Task: estimate the DFT-LDA result for ML CuInP2S6 (CuInP2S6 prototype) (relaxed from a polar start, dipole pointing up) (remark: the same calculation in r2SCAN+rVV10 missed its lab check; another form is lower than the polar one).
Answer: height of the mobile cation above the layer's middle 1.370 Å